DFT results

With DFT-PBE, we obtain for trigonal ordered W0.5Mo0.5Se0.5Te1.5 in No. 156 a calculated band gap of 0.64 eV.